{"compound": "Rh2BeSi", "space_group": "Fm-3m", "system": "(110) surface", "method": "RPBE", "RPBE adsorption energy of H [eV]": -0.53}